First-principles data

Crystal  System  Functional  Remark  Result
polar orthorhombic Hf0.5Zr0.5O2 (space group 29) with cation-site Al at 6.25% and compensating O vacancies on 1.56% of the O sublattice  uniform switching through the tetragonal structure, (111) film, ε_biax = +2%, one quasirandom Hf15Zr15Al2O63 cell  r²SCAN+rVV10  not checked against measurements; the tetragonal structure is distorted  polarization switching barrier 41.0 meV per formula unit; energy of the switched state relative to the initial state, with the dopant sites unchanged 37.4 meV per formula unit; spontaneous polarisation along c, taken as half the switched charge 35.8 μC cm⁻²; spontaneous polarization Ps perpendicular to the film plane 20.4 μC cm⁻²
polar orthorhombic (space group No. 29) HfO2 co-substituted with Y (3.12% of cation sites) and Gd (3.12% of cation sites) plus compensating O-site vacancies (1.56% of O sites)  fully relaxed, one Hf30YGdO63 SQS, uniform switching through the tetragonal P4_2/nmc structure  DFT-LDA  not checked against measurements; the tetragonal structure is distorted  polarization switching barrier 62.1 meV per formula unit; energy of the switched state relative to the initial state, with the dopant sites unchanged 19.2 meV per formula unit; spontaneous polarisation along c, taken as half the switched charge 51.6 μC cm⁻²
polar orthorhombic (Pca21) ZrO2 with Bi on 6.25% of the cation sites and compensating vacancies on 1.56% of the O sites  stress-free, one quasi-random Zr30Bi2O63 cell, uniform polarization reversal with oxygen crossing the cation planes, through Pbcm  r²SCAN+rVV10  not checked against measurements  polarization switching barrier 126.7 meV per formula unit; energy of the switched state relative to the initial state, with the dopant sites unchanged 1.3 meV per formula unit; spontaneous polarisation along c, taken as half the switched charge 66.3 μC cm⁻²
wurtzite GaN co-doped with Ca (25% of cation sites) and Ta (12.5% of cation sites)  zero stress, single Ga30Ca12Ta6N48 SQS, homogeneous polarization switching via the nonpolar h-BN-like phase  GGA-PBEsol  not checked against measurements  polarization switching barrier 194.1 meV per formula unit; energy of the switched state relative to the initial state, with the dopant sites unchanged 12.0 meV per formula unit; spontaneous polarisation along c, taken as half the switched charge 116.9 μC cm⁻²
polar orthorhombic (Pca21) Hf0.5Zr0.5O2 with La on 6.25% of the cation sites and Ta on 6.25% of the cation sites  fully relaxed, one Hf14Zr14La2Ta2O64 SQS, uniform switching through the tetragonal P4_2/nmc structure  HSE06 on r²SCAN+rVV10 geometries  not checked against measurements  polarization switching barrier 38.4 meV per formula unit
polar orthorhombic HfO2 (space group 29) with cation-site Ni at 6.25% and compensating O vacancies on 3.12% of the O sublattice  σ = 0, Hf30Ni2O62 SQS (one configuration), homogeneous P reversal through Pbcm, O anions traversing the metal planes  r²SCAN+rVV10  not checked against measurements  polarization switching barrier 177.0 meV per formula unit; energy of the switched state relative to the initial state, with the dopant sites unchanged 25.9 meV per formula unit; spontaneous polarisation along c, taken as half the switched charge 69.6 μC cm⁻²
polar orthorhombic Hf0.5Zr0.5O2 (space group 29) with cation-site La at 6.25% and compensating O vacancies on 1.56% of the O sublattice  (111)-oriented film at -3% biaxial strain, single Hf15Zr15La2O63 special quasirandom structure, lowest unconstrained polarization-switching path found for 32 formula units  DFT-LDA  not checked against measurements  polarization switching barrier 26.5 meV per formula unit
wurtzite GaN with Ca on 12.5% of the cation sites and Zr on 12.5% of the cation sites  stress-free, one quasi-random Ga36Ca6Zr6N48 cell, lowest unconstrained path found for polarization reversal in 48 formula units  r²SCAN+rVV10  not checked against measurements  polarization switching barrier 75.5 meV per formula unit
polar orthorhombic (Pca21) Hf0.5Zr0.5O2 with Ga on 6.25% of the cation sites and Ta on 6.25% of the cation sites  σ = 0, Hf14Zr14Ga2Ta2O64 SQS (one configuration), homogeneous P reversal through Pbcm, O anions traversing the metal planes  r²SCAN  not checked against measurements  polarization switching barrier 155.0 meV per formula unit; energy of the switched state relative to the initial state, with the dopant sites unchanged 3.1 meV per formula unit; spontaneous polarisation along c, taken as half the switched charge 74.7 μC cm⁻²
polar orthorhombic (Pca21) HfO2 with Mg on 3.12% of the cation sites and compensating vacancies on 1.56% of the O sites  (001) film at 0% biaxial strain, one quasi-random Hf31MgO63 cell, lowest unconstrained path found for polarization reversal in 32 formula units  GGA-PBEsol  not checked against measurements; the path passes a structure below both polar states  polarization switching barrier 30.8 meV per formula unit
polar orthorhombic (Pca21) Hf0.5Zr0.5O2 with Dy on 6.25% of the cation sites and compensating vacancies on 1.56% of the O sites  stress-free, one quasi-random Hf15Zr15Dy2O63 cell, uniform polarization reversal with the polar and spacer layers swapping roles  DFT-LDA  not checked against measurements  polarization switching barrier 42.5 meV per formula unit; energy of the switched state relative to the initial state, with the dopant sites unchanged 18.3 meV per formula unit; spontaneous polarisation along c, taken as half the switched charge 51.1 μC cm⁻²
polar orthorhombic HfO2 (space group 29) with cation-site Lu at 12.5% and compensating O vacancies on 3.12% of the O sublattice  zero external stress, one special quasi-random Hf28Lu4O62 cell, domain-wall-free switching with interchange of the spacer and polar layers  DFT-LDA  not checked against measurements  polarization switching barrier 47.3 meV per formula unit; energy of the switched state relative to the initial state, with the dopant sites unchanged 39.5 meV per formula unit; spontaneous polarisation along c, taken as half the switched charge 44.8 μC cm⁻²
HfO2:Si (Pca2₁, Si on 6.25% of cation sites)  uniform switching through the tetragonal structure, (001) film, ε_biax = +1%, one quasirandom Hf30Si2O64 cell  DFT-LDA  not checked against measurements; the polar phase is strongly distorted; the tetragonal structure is distorted  polarization switching barrier 33.1 meV per formula unit; energy of the switched state relative to the initial state, with the dopant sites unchanged 13.3 meV per formula unit; spontaneous polarisation along c, taken as half the switched charge 40.7 μC cm⁻²
Hf0.5Zr0.5O2 in the polar orthorhombic Pca2_1 structure doped with Sn at 6.25% of cation sites and containing uncompensated O vacancies at 1.56% of O sites  σ = 0, Hf15Zr15Sn2O63 SQS (one configuration), homogeneous P reversal through Pbcm, O anions traversing the metal planes  HSE06 on r²SCAN+rVV10 geometries  not checked against measurements  polarization switching barrier 171.0 meV per formula unit
orthorhombic Pca2₁ HfO2  (001) orientation, -3% biaxial strain, uniform P reversal, SA pathway (O across the cation planes) via Pbcm  RPA@r²SCAN on r²SCAN+rVV10 geometries  not checked against measurements  polarization switching barrier 174.9 meV per formula unit
wurtzite Ga0.75Sc0.25N with Lu on 2.08% of the cation sites  stress-free, one quasi-random Ga35Sc12LuN48 cell, lowest unconstrained path found for polarization reversal in 48 formula units  r²SCAN+rVV10  not checked against measurements  polarization switching barrier 90.7 meV per formula unit
polar orthorhombic (Pca21) HfO2 with Ca on 3.12% of the cation sites and compensating vacancies on 1.56% of the O sites  (001) film at +1% biaxial strain, one quasi-random Hf31CaO63 cell, uniform polarization reversal through the tetragonal structure  HSE06 on r²SCAN+rVV10 geometries  not checked against measurements; the tetragonal structure is no minimum here, so the path may pass by others  polarization switching barrier 66.9 meV per formula unit
polar orthorhombic ZrO2 (space group 29) with cation-site Sr at 3.12% and compensating O vacancies on 1.56% of the O sublattice  biaxially strained (-2%) (111) film, single Zr31SrO63 SQS, coherent polarization reversal by exchange of the polar and nonpolar spacer layers  r²SCAN  not checked against measurements  polarization switching barrier 35.7 meV per formula unit; energy of the switched state relative to the initial state, with the dopant sites unchanged 29.8 meV per formula unit; spontaneous polarisation along c, taken as half the switched charge 48.7 μC cm⁻²
wurtzite GaN with Sc on 8.33% of the cation sites  (0001) film at -2% biaxial strain, one quasi-random Ga44Sc4N48 cell, uniform polarization reversal through the layered hexagonal structure  GGA-PBEsol  not checked against measurements  polarization switching barrier 591.1 meV per formula unit; energy of the switched state relative to the initial state, with the dopant sites unchanged -0.1 meV per formula unit
wurtzite-structure AlN with 16.7% of its cation sites occupied by Gd  (0001)-oriented film at +3% epitaxial strain, biaxial, one Al40Gd8N48 special quasirandom structure, uniform switching through the hexagonal layered (h-BN-type) phase  r²SCAN+rVV10  not checked against measurements  polarization switching barrier 256.8 meV per formula unit; energy of the switched state relative to the initial state, with the dopant sites unchanged 3.9 meV per formula unit
polar orthorhombic HfO2 (space group 29) with cation-site Gd at 6.25% and compensating O vacancies on 1.56% of the O sublattice  zero external stress, one special quasi-random Hf30Gd2O63 cell, domain-wall-free switching with interchange of the spacer and polar layers  r²SCAN  not checked against measurements; another path to the same state is lower  polarization switching barrier 66.8 meV per formula unit
polar orthorhombic (Pca21) ZrO2 with In on 3.12% of the cation sites and Ta on 3.12% of the cation sites  σ = 0, Zr30InTaO64 SQS (one configuration), homogeneous P reversal through Pbcm, O anions traversing the metal planes  GGA-PBEsol  not checked against measurements  polarization switching barrier 135.1 meV per formula unit; energy of the switched state relative to the initial state, with the dopant sites unchanged -0.2 meV per formula unit; spontaneous polarisation along c, taken as half the switched charge 66.6 μC cm⁻²
wurtzite AlN co-doped with Ca (8.33% of cation sites) and Si (8.33% of cation sites)  (0001)-oriented film at +1% epitaxial strain, biaxial, one Al40Ca4Si4N48 special quasirandom structure, uniform switching through the hexagonal layered (h-BN-type) phase  DFT-LDA  not checked against measurements  polarization switching barrier 348.9 meV per formula unit; energy of the switched state relative to the initial state, with the dopant sites unchanged 2.3 meV per formula unit; spontaneous polarisation along c, taken as half the switched charge 128.8 μC cm⁻²
ZrO2:Sn (Pca2₁, Sn on 12.5% of cation sites)  fully relaxed, one Zr28Sn4O64 SQS, uniform switching through the tetragonal P4_2/nmc structure  GGA-PBEsol  not checked against measurements  polarization switching barrier 36.7 meV per formula unit; energy of the switched state relative to the initial state, with the dopant sites unchanged 0.1 meV per formula unit; spontaneous polarisation along c, taken as half the switched charge 49.9 μC cm⁻²